Computed values

α-cristobalite SiO$_{2}$(101) surface with 4.9 single silanol groups per nm², C atom (in C2H6InO3; bonded to 3 H and In) of the adsorbed product of the step O-InMe2* + O3 → O-InMe(CH2-OOOH)* (earlier: InMe3 binds at O-H and loses Me as CH4), adsorbate coverage of 0.61 per nm² by r²SCAN ΔSCF on r²SCAN+rVV10 geometries (remark: its lab check passed, but had no case like this; the product may have lower forms) → BE(C 1s) relative to E$_{vac}$ of the surface prior to adsorption (single-line experimental calibration) 289.42 eV